r2SCAN+U run on Mn2CuSr4O9 (space group P1, no. 1) finished: saturation magnetization = 0.056 T
r2SCAN run on CsNa2(CO3)2 (space group C2/m) finished: saturation magnetization = 0.070 T, Fermi-level spin polarization = -100 %
r2SCAN run on Zn2CrN3 (space group Cmc21) finished: saturation magnetization = 0.17 T, Fermi-level spin polarization = 100 %
r2SCAN+U run on CuTiP2O8 (space group P1, no. 1) finished: saturation magnetization = 0.027 T